{"formula": "Na2ScBiSe2S2", "sg": "P2/m", "xc": "LAK", "remark": "doubtful", "mean electron mass [m_e]": 0.84}
{"formula": "hexagonal ZrO", "sg": "P-62m", "xc": "GGA-PBEsol", "energy of formation [eV/atom]": -2.83}
{"formula": "Al8Pb", "sg": "I4/mmm", "xc": "PET-MAD-S 1.6 (machine-learned potential)", "remark": "without LO-TO splitting", "top optical phonon [cm-1]": 298}
{"formula": "C4H8N3O4As", "sg": "P1", "xc": "HSE06+D3", "volume [Å³/atom]": 9.8}
{"formula": "trirutile LiNbWO6", "xc": "MS2", "hole mass (harmonic mean over directions) [m_e]": 2.688, "median energy of the optical transitions [eV]": 5.792}
{"formula": "In2PSb", "sg": "P-4m2", "xc": "LDA", "density of states within about 0.2 eV of the Fermi level [states/eV per atom]": 0.390, "mean Fermi velocity [10⁵ m/s]": 9.812}
{"formula": "Hf3Sn", "sg": "Pm-3m", "xc": "r²SCAN", "density [g/cm³]": 12.66, "mean distance to the nearest neighbour [Å]": 3.119, "lattice constant a [Å]": 4.411, "mean distance from the Hf site to its 12 nearest neighbours [Å]": 3.119}
{"formula": "WCrPt2", "sg": "Cmmm", "xc": "GGA-PBEsol", "remark": "not the ground state", "lowest optical phonon at the zone centre (negative if imaginary) [cm⁻¹]": 77.96}
{"formula": "Mn14FeGa", "sg": "Amm2", "xc": "PBEsol+DMFT", "calculated band gap [eV]": 0.00}
{"formula": "Sc2Pd3Ag", "sg": "P4mm", "xc": "SevenNet-0 (machine-learned potential)", "energy of formation [eV/atom]": -0.77}
{"formula": "Pt6NiBi", "sg": "P4/mmm", "xc": "PBEsol+SOC", "net moment [μB/atom]": 0.14}
{"formula": "Ca2Mg2SiGe", "sg": "Cm", "xc": "r²SCAN", "volume [Å³/atom]": 22.9}
{"formula": "Cu3PSe4", "sg": "Pmn21", "xc": "r²SCAN", "longest distance from Cu to its first shell of neighbours [Å]": 2.435}
{"formula": "Tl2InBr4Cl", "sg": "I4mm", "xc": "CAM-B3LYP", "calculated band gap [eV]": 6.63}
{"formula": "CsScH2P2O8", "sg": "P2_1/c", "case": "+4.5% uniaxial strain along [100]", "xc": "HSE", "calculated smallest direct gap [eV]": 6.863}
{"formula": "MgTiAu4", "sg": "Cmmm", "xc": "r²SCAN", "density of states within about 0.2 eV of the Fermi level [states/eV per atom]": 0.350}
{"formula": "Pd2CuIn", "sg": "Fm-3m", "xc": "TPSS", "density of states within about 0.2 eV of the Fermi level [states/eV per atom]": 0.407, "mean Fermi velocity [10⁵ m/s]": 8.036}
{"formula": "bixbyite-type Ni2O3", "xc": "AM05", "density of states within about 0.4 eV of the Fermi level [states/eV per atom]": 0.734, "spin polarisation near the Fermi level [%]": -0.13, "largest spin moment on one atom [μB]": 0.079}
{"formula": "BaSnF6", "sg": "Fm-3m", "case": "-0.8% biaxial strain in the (111) plane", "xc": "evGW@r2SCAN", "calculated smallest direct gap [eV]": 11.89}
{"formula": "AlCrRh4Ga2", "sg": "P4/mmm", "case": "at 12 GPa", "xc": "HSE", "calculated band gap [eV]": 0.00}
{"formula": "TiNbCr2N4", "sg": "Pmm2", "case": "at 4.5 GPa", "xc": "GGA-PBEsol", "volume [Å³/atom]": 9.0}
{"formula": "Co5NiSn6", "sg": "Cmmm", "xc": "r²SCAN", "net moment [μB/atom]": 0.34}
{"formula": "8H-ZnS", "sg": "P63mc", "case": "-1.2% biaxial strain in the (11-20) plane", "xc": "HSE", "calculated smallest direct gap [eV]": 3.355, "energy relative to the unstrained cell [meV/atom]": 2.683, "mean in-plane stress, positive in tension [GPa]": -1.636, "observed": "unstrained ZnS (8H, P63mc): band gap 3.83 eV"}
{"formula": "Cd2Mn2SSe3", "sg": "P1", "xc": "r²SCAN", "largest spin moment on one atom [μB]": 4.390}